[r2SCAN+rVV10 on rev-vdW-DF2 geometries] clean TiC(100) surface, ordered monolayer of the carboxylic acid C5H10O2 (R-COOH → RCOO* + ½ H2, R = butyl) (remark: this kind of calculation missed its lab check): grafting density giving the lowest per-molecule energy (of 3.57, 4.29 and 5.36) = 3.57 molecules/nm²
[optB88-vdW on rev-vdW-DF2 geometries] clean RuAl(110) surface, ordered monolayer of the thiol C6H5F9S (R-SH → RS* + ½ H2, R = 1H,1H,2H,2H-perfluorohexyl) (remark: this kind of calculation missed its lab check; r2SCAN+rVV10's magnetism here may be an artefact): grafting density giving the lowest per-molecule energy (of 2.28, 2.66 and 3.19) = 3.19 molecules/nm²